Task: estimate the r2SCAN result for hollandite-type AgMn4O8.
Answer: max. atomic moment 2.40 Bohr magnetons, saturation magnetization 0.00 T, absolute DOS spin polarization at EF 0.0 % and FM stabilisation energy against the most favourable competing order -14.5 meV per magnetic atom